Calculated properties

Hf3SSe2Te3 (P3m1), neutral missing selenium atom (V_Se) (site 1 of 2), 36-atom supercell, elemental reference states; rev-vdW-DF2; E_form 4.02 eV
MoSTe, neutral missing tellurium atom (V_Te) in a sheet, 36-atom supercell, elemental reference states; MACE-MPA-0 (machine-learned potential); E_form 1.22 eV
AgHF2 (R-3m), neutral Ag vacancy, 52-atom cell, from the pure elements; r2SCAN meta-GGA (remark: doubtful: it includes the strain energy of another functional's geometry); E_form 0.92 eV
ordered Si0.5Ge0.5 (Pmna), neutral interstitial germanium (Ge_i), 32-atom supercell at -3% equibiaxial strain parallel to (001), Ge-rich growth conditions; DFT-LDA (remark: doubtful: it includes the strain energy of another functional's geometry); E_form 3.26 eV